crystal & case & method & remark & ¹⁷O nuclear quadrupole coupling e²Qq/h [MHz] \\
\hline
baddeleyite-type HfO2 & complex formed by hafnium-site silicon and copper in an interstitial position, charge 0, spin 1/2, about C1 symmetry, nucleus: O with 1 Cu at 2.08 Å and 3 Hf at 2.11 to 2.17 Å, 2.08 Å from the atom with the most spin & DD-PBE0 on HSE06 geometries & the sign means little, as η is near 1 & -2.09 \\